crystal, space group, method, magnetization M [μB per atom]
LuY2O4Br, P4/mmm, HSE, 0.00
Ca2(CN2)Te, C2/m, r2SCAN+rVV10, 0.00
HS2O4Cl3, P-1, r2SCAN+rVV10, 0.00
linnaeite (Co3S4), -, r²SCAN, 0.00
K2LiVP2, Ibam, r2SCAN+rVV10, 0.00
ZnMoO4, I4_1/a, r²SCAN, 0.00
Cs2NaP7, P1, r²SCAN, 0.00
Li3BaMg2Sb3, P-4m2, HSEsol, 0.00
LuPd2Si, Pnma, r²SCAN, 0.00
NaLuMo2O8, P2, r²SCAN, 0.00
Lu2CrFeSi4, Amm2, r²SCAN, 0.50
CsRbCu2Cl6, P2/c, r2SCAN+rVV10, 0.00